Simulation summary

| compound | case | method | remark | result |
|---|---|---|---|---|
| Si(111), with one Br on each top Si atom | etch step (*Si)3SiBr + Br(g) → (*Si)2SiBr2 + *Si• (Br• breaking the Si-Si back bond), 1.15 nm² cell | rev-vdW-DF2//r2SCAN+rVV10 | not checked against measurements; without the halogen atom's spin-orbit coupling | pre-reaction adsorption energy, negative for a bound state -0.50 eV; minimum ΔE_rxn over the sites sampled (separated reactants → product) 1.33 eV |
| α-cristobalite SiO2(101) with 4.9 single silanols per nm² | reaction O-H* + MoOCl4 → O-MoCl4(OH)* (addition across a double bond), 1.63 nm² cell | ωB97M-V//r2SCAN+rVV10 | not checked against measurements | adsorption energy prior to reaction, negative for binding -0.97 eV; energy of reaction, from isolated reactants to product -0.04 eV |
| H-covered Si(001)-2×1, with one Ge atom just under the site | reaction PH3(g) + H* → PH2* + H2(g) (exchange with a surface group; the two bonds swap partners) at a surface Si atom, 2.36 nm² cell | ωB97M-V//r2SCAN+rVV10 with a CCSD(T) cluster correction | not checked against measurements | adsorption energy prior to reaction, negative for binding -0.28 eV; ΔE_rxn from the separated reactants to the separated products -0.24 eV; reaction energy ΔE, separated reactants → adsorbed products (before desorption) -0.28 eV; desorption energy of the gaseous product 0.04 eV |
| Ge(100)-(2×1), with one H on each dimer atom | etch step (*Ge)2(*GeH)GeH + HCl(g) → (*Ge)2GeHCl + *GeH2 (HCl breaking the Ge-Ge dimer bond), 1.28 nm² cell | HSE06-D3(BJ)//r2SCAN+rVV10 with a ωB97M-V cluster correction | not checked against measurements | pre-reaction adsorption energy (negative = favorable) -0.16 eV; ΔE_rxn from isolated reactants to product -0.61 eV |
| otherwise H-covered 4H-SiC(000-1) with bilayer steps | reaction H(g) + CH3* → CH2* + H2(g) (abstraction by a radical) at a surface Si atom at a step's edge, a neighbouring Si bears H, 2.62 nm² cell | r2SCAN+rVV10 | not checked against measurements | adsorption energy prior to reaction, negative for binding -0.08 eV; ΔE_rxn from the separated reactants to the separated products -0.31 eV; reaction energy ΔE, separated reactants → adsorbed products (before desorption) -0.35 eV; desorption energy of the gaseous product 0.04 eV |
| β-phase Si3N4 (0001) surface functionalized with NH2 at 6.0 groups/nm² and NH at 6.0 groups/nm² | etch step (*N)2SiF2 + COF2(g) → (*N)SiF3 + *N(COF) (COF2 breaking the Si-N back bond; once the site has reacted with 1 HF; the site also has a dative bond to *NH2), 1.50 nm² cell | RPBE//r2SCAN+rVV10 | not checked against measurements | pre-reaction adsorption energy (negative = favorable) -0.01 eV; ΔE_rxn from isolated reactants to product 1.29 eV |